Computed values

| crystal | symmetry | system | method | remark | result |
|---|---|---|---|---|---|
| C | Fd-3m | (110) surface, 5.0 Å film, hydrogen-capped | GGA-PBEsol | - | EA 1.16 eV |
| Al2GeSiO7 | Cm | Sb substituting for Si, 1 in 4 | r²SCAN+rVV10 | doubtful: it includes the strain energy of another functional's geometry | substitutional energy 7.31 eV |